Task: estimate the r2SCAN result for an O atom (bonded to 1 In, 1 Ga and 1 Zn; to 2 In, 1 Ga and 1 Zn without the defect; 3.06 Å from the defect) at an O vacancy holding two H (charge 0; as two H on metals; the missing O was bonded to 2 In and 1 Ga; nearest metals Ga at 1.8 Å, In at 2.3 Å, Zn at 2.8 Å, In at 2.9 Å and Zn at 3.5 Å) in InGaZnO₄ (amorphous, quench rate = 270 K/ps) (remark: not checked against measurements; a learned potential made the glass; includes a lasting rearrangement of the glass; with the core hole its sign may differ).
Answer: initial-state O 1s binding-energy shift (relative to its element's mean in the defect-free film) -0.17 eV and initial-state O 1s binding-energy shift (relative to the same atom without the defect) -0.32 eV